We ran PBEsol (partly with r2SCAN force constants) + T-matrix and Boltzmann transport on the F interstitial in zinc-blende boron nitride (charge +1, no free-carrier scattering) (remark: the same calculation in r2SCAN missed its lab check on dopants that give free carriers; the defect's scattering is probably a little low; from a small supercell, whose images affect the defect strongly) and found that its defect density required to reduce the lattice thermal conductivity by 10% at 300 K is 8.5e+18 per cm³ and its defect density required to reduce the lattice thermal conductivity by 50% at 300 K is 1.3e+20 per cm³.

We ran r2SCAN + T-matrix and Boltzmann transport on As-site H in zinc-blende gallium arsenide (F-43m, #216) (charge -2, H relaxed off the site, like an interstitial beside a vacancy, no free-carrier scattering) (remark: this method missed its lab check on dopants that give free carriers; the defect's scattering is probably a little low; may not be converged in the phonon mesh; rough, as an atom is too loosely held to be harmonic) and found that its defect density required to reduce the lattice thermal conductivity by 10% at 300 K is 1.5e+18 per cm³ and its defect density required to reduce the lattice thermal conductivity by 50% at 300 K is 2.3e+19 per cm³.

We ran HSE06 (partly with r2SCAN force constants) + T-matrix and Boltzmann transport on Mg-site Al in cubic MgO (magnesium oxide) (Fm-3m, #225) (charge +1, no free-carrier scattering) (remark: the same calculation in r2SCAN missed its lab check on dopants that give free carriers; the defect's scattering is probably a little low) and found that its defect density required to reduce the lattice thermal conductivity by 10% at 300 K is 1.3e+20 per cm³.

We ran HSE06 (partly with r2SCAN force constants) + T-matrix and Boltzmann transport on Sb-site Sn in zinc-blende aluminum antimonide (charge -1, no free-carrier scattering) (remark: the same calculation in r2SCAN missed its lab check on dopants that give free carriers; the defect's scattering is probably a little low; the change in the bonds probably reaches beyond the atoms calculated) and found that its defect density required to reduce the lattice thermal conductivity by 10% at 300 K is 4.3e+19 per cm³ and its defect density required to reduce the lattice thermal conductivity by 50% at 300 K is 8.8e+20 per cm³.

We ran HSE06 (partly with r2SCAN force constants) + T-matrix and Boltzmann transport on Sn-site Y in tetragonal rutile tin dioxide (charge -1, no free-carrier scattering, averaged over directions) (remark: the same calculation in r2SCAN missed its lab check on dopants that give free carriers; the defect's scattering is probably a little low) and found that its defect density required to reduce the lattice thermal conductivity by 10% at 300 K is 6.5e+19 per cm³.

We ran HSE06 (partly with r2SCAN force constants) + T-matrix and Boltzmann transport on the C vacancy in 4H-silicon carbide (4H polytype, quasi-cubic (k) C site, charge +2, no free-carrier scattering, averaged over directions) (remark: the same calculation in r2SCAN missed its lab check on dopants that give free carriers; the defect's scattering is probably a little low; from a small supercell, whose images affect the defect strongly; a lower structure may have been missed; this charge state may not be the stable one) and found that its defect density required to reduce the lattice thermal conductivity by 10% at 300 K is 2.4e+18 per cm³ and its defect density required to reduce the lattice thermal conductivity by 50% at 300 K is 5.3e+19 per cm³.

When Al-site In in α-aluminum oxide (charge -2, In relaxed off the site, no free-carrier scattering, averaged over directions) is calculated with PBEsol (partly with r2SCAN force constants) + T-matrix and Boltzmann transport (remark: the same calculation in r2SCAN missed its lab check on dopants that give free carriers; the defect's scattering is probably a little low; may not be converged in the phonon mesh), the defect density required to reduce the lattice thermal conductivity by 10% at 300 K is 1.4e+19 per cm³ and the defect density required to reduce the lattice thermal conductivity by 50% at 300 K is 2.3e+20 per cm³.

When N-site As in β-silicon nitride (P6_3/m, #176) (6h N site, charge +2, As relaxed off the site, like an interstitial beside a vacancy, no free-carrier scattering, averaged over directions) is calculated with HSE06 (partly with r2SCAN force constants) + T-matrix and Boltzmann transport (remark: the same calculation in r2SCAN missed its lab check on dopants that give free carriers; the defect's scattering is probably a little low; this method makes the pure crystal's conductivity far too high; a defect's relative effect may be much too large), the defect density required to reduce the lattice thermal conductivity by 10% at 300 K is 1.9e+18 per cm³ and the defect density required to reduce the lattice thermal conductivity by 50% at 300 K is 2.8e+19 per cm³.

We ran PBEsol (partly with r2SCAN force constants) + T-matrix and Boltzmann transport on a substitutional vanadium atom in cubic diamond (carbon) (charge +1, V relaxed off the site, no free-carrier scattering) (remark: the same calculation in r2SCAN missed its lab check on dopants that give free carriers; from a small supercell, whose images affect the defect strongly) and found that its defect density required to reduce the lattice thermal conductivity by 10% at 300 K is 1.3e+18 per cm³ and its defect density required to reduce the lattice thermal conductivity by 50% at 300 K is 2e+19 per cm³.

We ran HSE06 (partly with r2SCAN force constants) + T-matrix and Boltzmann transport on O-site Se in bixbyite indium(III) oxide (Ia-3, #206) (neutral) (remark: the same calculation in r2SCAN missed its lab check) and found that its defect density required to reduce the lattice thermal conductivity by 10% at 300 K is 3.8e+19 per cm³ and its defect density required to reduce the lattice thermal conductivity by 50% at 300 K is 9.1e+20 per cm³.

We ran PBEsol (partly with r2SCAN force constants) + T-matrix and Boltzmann transport on As-site H in zinc-blende aluminum arsenide (F-43m, #216) (charge +2, H relaxed off the site, no free-carrier scattering) (remark: the same calculation in r2SCAN missed its lab check on dopants that give free carriers; the defect's scattering is probably a little low) and found that its defect density required to reduce the lattice thermal conductivity by 10% at 300 K is 2.3e+18 per cm³ and its defect density required to reduce the lattice thermal conductivity by 50% at 300 K is 2.9e+19 per cm³.

We ran r2SCAN + T-matrix and Boltzmann transport on Al-site La in wurtzite aluminum nitride (P6_3mc, #186) (neutral, averaged over directions) (remark: this method missed its lab check) and found that its defect density required to reduce the lattice thermal conductivity by 10% at 300 K is 1.5e+18 per cm³ and its defect density required to reduce the lattice thermal conductivity by 50% at 300 K is 3.4e+19 per cm³.

When Mo on Ga's site in zinc-blende GaP (F-43m) (charge -1, no free-carrier scattering) is calculated with r2SCAN + T-matrix and Boltzmann transport (remark: this method missed its lab check on dopants that give free carriers; the defect's scattering is probably a little low), the defect density required to reduce the lattice thermal conductivity by 10% at 300 K is 3.5e+19 per cm³ and the defect density required to reduce the lattice thermal conductivity by 50% at 300 K is 5e+20 per cm³.

We ran HSE06 (partly with r2SCAN force constants) + T-matrix and Boltzmann transport on Zn-site Al in rhombohedral ZnInGaO4 (indium gallium zinc oxide) (R3m, #160) (ordered model, charge +1, no free-carrier scattering, averaged over directions) (remark: the same calculation in r2SCAN missed its lab check on dopants that give free carriers; the defect's scattering is probably a little low; the real, disordered material conducts heat much less well) and found that its defect density required to reduce the lattice thermal conductivity by 10% at 300 K is 1.1e+20 per cm³.

We ran HSE06 (partly with r2SCAN force constants) + T-matrix and Boltzmann transport on Mg on Hf's site in monoclinic HfO2 (P21/c) (charge -2, no free-carrier scattering, averaged over directions) (remark: the same calculation in r2SCAN missed its lab check on dopants that give free carriers; the defect's scattering is probably a little low; the host's anharmonic force constants fit less well than usual) and found that its defect density required to reduce the lattice thermal conductivity by 10% at 300 K is 5.5e+19 per cm³ and its defect density required to reduce the lattice thermal conductivity by 50% at 300 K is 8e+20 per cm³.

We ran r2SCAN + T-matrix and Boltzmann transport on the H interstitial in diamond-cubic germanium (Fd-3m, #227) (charge +1, no free-carrier scattering) (remark: this method missed its lab check on dopants that give free carriers; rough, as an atom is too loosely held to be harmonic) and found that its defect density required to reduce the lattice thermal conductivity by 10% at 300 K is 6.5e+19 per cm³.